Crystal; Space group; System; lab value; Method; Remark; Result
PbF2; Fm-3m; -; -; DFT (PBEsol); doubtful; hole effective mass (harmonic mean over directions) 4.838 m_e
ZrNiGe half-Heusler; -; -; -; DFT (PBE); -; "hole effective mass (harmonic mean over directions) 0.584 m_e; arithmetic mean of the Voigt and Reuss shear moduli 79.13 GPa; polycrystalline Young's modulus (Hill) 199.3 GPa; elastic modulus C11 242.4 GPa; elastic modulus C12 85.79 GPa"
Mg4Te3Se; Cm; -; -; DFT-LDA; -; "hole effective mass (harmonic mean over directions) 0.481 m_e; excess enthalpy over a mechanical mixture of P63mc MgTe and P63mc MgSe 14.21 meV per atom"
half-Heusler ScNiSb; F-43m; (111) in-plane biaxial strain of +1%, no out-of-plane cell relaxation; -; AM05; doubtful: the gap is so narrow that the bands may be inverted; hole effective mass (harmonic mean over directions) 0.354 m_e
wolframite indium tantalate; P2/c; lattice fixed to that of YTaO4; -; DFT-LDA; doubtful; hole effective mass (harmonic mean over directions) 3.217 m_e
BAl2P2As; P3m1; -; -; WC; -; hole effective mass (harmonic mean over directions) 0.280 m_e
rock-salt magnesium sulfide; -; (001) in-plane biaxial strain of +2%, no out-of-plane cell relaxation; -; MS2; -; "hole effective mass (harmonic mean over directions) 0.531 m_e; elastic strain energy 7.522 meV per atom; average in-plane normal stress (+ tensile, − compressive) 3.534 GPa"
stishovite (SiO2); P42/mnm; -; -; DFT-LDA; -; hole effective mass (harmonic mean over directions) 1.241 m_e
Al2GaN3; Immm; -; -; WC; -; hole effective mass (harmonic mean over directions) 0.700 m_e
sphalerite-type cadmium telluride; -; biaxially strained by -1.2% in the (001) plane; unstrained CdTe (zincblende, F-43m): hole mass = 0.66 m_e (77 K); WC; -; hole effective mass (harmonic mean over directions) 0.131 m_e
ScInN2; P4/mmm; under an applied pressure of 12 GPa; -; DFT-LDA; -; hole effective mass (harmonic mean over directions) 0.484 m_e
fluorite calcium fluoride; -; biaxially strained by +1% in the (111) plane; -; DFT (PBEsol); -; "hole effective mass (harmonic mean over directions) 1.920 m_e; elastic strain energy 0.770 meV per atom; average in-plane normal stress (+ tensile, − compressive) 1.291 GPa"
rock-salt lead selenide; Fm-3m; +4.5% strain along the [001] axis, no transverse cell relaxation; unstrained PbSe (Fm-3m): hole mass = 0.34 m_e (300 K); SCAN; -; "hole effective mass (harmonic mean over directions) 0.140 m_e; elastic strain energy 20.34 meV per atom; uniaxial normal stress (compression negative) 4.513 GPa"
lithium cyanamide; I4/mmm; -; -; DFT-LDA; -; hole effective mass (harmonic mean over directions) 1.046 m_e
w-boron arsenide; -; -; -; DFT (PBEsol); -; hole effective mass (harmonic mean over directions) 0.296 m_e
ZnCS3; R-3c; -; -; PBE+D4; -; hole effective mass (harmonic mean over directions) 0.777 m_e